Simulation summary

With r2SCAN+rVV10, we obtain for a surface Al atom (bonded to 2 Al, and to 2 F and N of the adsorbate; 1.4 Å above the adsorbate-free surface's top heavy atom) beside reacted NF3 (split into N (on Al) and 3 × F (on Al)) on clean Al(111) surface (θ = 0.91 nm⁻²) (remark: other products may be lower) a length of the shortest aluminum–aluminum bond of 2.75 angstrom, a maximum Al–Al bond length of 2.86 angstrom, a closest Al–F contact distance to the adsorbate of 1.65 angstrom, a distance from Al to its farthest bonded F neighbour in the adsorbate of 1.85 angstrom and a bond length between surface Al and adsorbate N of 1.87 angstrom.